6-cation-layer free-standing (0001) slab of hexagonal wurtzite ZnO (P63mc), (2×2) cell, OH⁻(ads) on the (+) face, H⁺(ads) on the (−) face, 1 of each per 36 Å² by r2SCAN+rVV10 (remark: not checked against measurements) -> effective coordination number in cation layer 1, counted from the positively polarized surface 3.5, effective coordination number in cation layer 2, counted from the positively polarized surface 3.8, effective coordination number in cation layer 3, counted from the positively polarized surface 3.9, effective coordination number in cation layer 4, counted from the positively polarized surface 3.9, effective coordination number in cation layer 5, counted from the positively polarized surface 3.9, effective coordination number in cation layer 6, counted from the positively polarized surface 3.7